| Formula | Symmetry | System | Functional | Computed direct gap Eg,dir [eV] |
|---|---|---|---|---|
| Cd3SSeTe | No. 44 | - | HSE06 | 1.389 |
| Ga3AlP4 | P-4m2 | on the lattice of Ga3AlAs4 | PBEsol | 1.129 |
| NaLiAu2Pb2Te4 | No. 3 | -3% uniaxial strain along [100] | DD-r²SCANH | 2.086 |
| NaLa2RbTe4 | No. 10 | - | GW (G₀W₀@PBE) | 2.306 |